At the DFT (r2SCAN) level, CsCu₂Br₃ (space group Cmcm) (under uniaxial strain of +0.5% in the [010] direction) shows a longest Cs–X distance (X = first-shell neighbor) of 3.844 Å and a mean lateral strain ε_lat of -0.123 %.
At the DFT (PBEsol) level, Cs₂MnS₂ (space group Ibam) (under uniaxial strain of -1.5% in the [001] direction) shows a longest Cs–X distance (X = first-shell neighbor) of 3.945 Å and a mean lateral strain ε_lat of 0.419 %.
According to DFT (PBE), CsAlSeTe (space group Fmmm) has a longest Cs–X distance (X = first-shell neighbor) of 3.902 Å.
At the DFT (r2SCAN) level, CsCu2Cl3 (space group Cmcm) (-0.8% biaxial strain in the (001) plane) shows a longest Cs–X distance (X = first-shell neighbor) of 3.633 Å and a perpendicular strain ε_⊥ along the (001) normal of 0.711 %.